Calculated properties

crystal  space group  functional  cell volume per atom [A^3/atom]
hexagonal BaPtO₃ (barium platinate)  P6₃22  HSE06 hybrid DFT  17